Simulation summary

Formula & Case & Method & Remark & ΔE$_{seg}$ (L9 → L3, trough site between dimer rows), <0 favourable [eV] \\
\hline
clean strained Ge(001)-(2×1), ε$_{∥}$ = −3.0% & neutral Te atom on Ge's site, 1.20 nm² surface cell & HSE06-D3(BJ)//r²SCAN+rVV10 & r2SCAN+rVV10 missed its lab check; its electronic state is in doubt; may include the trapping of the dopant's carrier & -1.24 \\